gas-phase IF$_{6}$ fragmenting into IF$_{5}$ and atomic fluorine by r2SCAN-D4//ωB97X-D3(BJ) (remark: not checked against measurements) → D_0 1.44 eV
amorphous InGaZnO4 (cooled at 270 K/ps), In atom (with a share of the trapped electrons; neighbours O at 2.15, 2.19, 2.33 and 2.42 Å; nearest metal Zn at 2.72 Å; 2.77 Å from the defect) at an O vacancy holding one H (charge -1; as H on metal; the missing O was bonded to 2 In and 2 Ga; nearest metals Ga at 2.1 Å, In at 2.4 Å, Ga at 2.4 Å, In at 2.8 Å and In at 3.2 Å) by HSE06 ΔSCF on r2SCAN geometries (remark: not checked against measurements; a learned potential made the glass; it may ionize in a larger cell; metals trap two of the electrons, and in HSE06 such forms are almost never as stable as charge +1; includes a lasting rearrangement of the glass; without the cell's charged background, about 0.2 eV higher per unit of positive charge) → In 3d core-level binding energy shift relative to the In average in the defect-free film -0.65 eV
amorphous SiO2 with 4.1 OH per nm², reaction O-[C6H15Si]* + HfCl4 → O-HfCl3* + [C6H15Si]Cl at a full inhibitor layer of butyl(dimethylamino)dimethylsilane (bound by SiMe2(nBu)(NMe2) + H* → SiC6H15* + C2H7N; 2.1 per nm²), less one molecule per cell,, 1.45 nm² cell, gas at 10 Pa by transition-state theory on r2SCAN+rVV10 (remark: not checked against measurements; one patch of a glass that a learned potential made; the slab has a lower form; with estimated vibrations) → log₁₀ of the net reaction rate per surface site (s⁻¹) at 150 °C, side reactions ignored -8.2, log₁₀ of the net reaction rate per surface site (s⁻¹) at 250 °C, side reactions ignored -6.8, log₁₀ of the net reaction rate per surface site (s⁻¹) at 350 °C, side reactions ignored -5.8
Σ5 (790)/(11 -3 0)[001] asymmetric tilt grain boundary in bcc W by GGA-PBEsol (remark: the same calculation in r2SCAN missed its lab check) → σ$_{GB}$ (grain boundary energy) 2.765 J/m²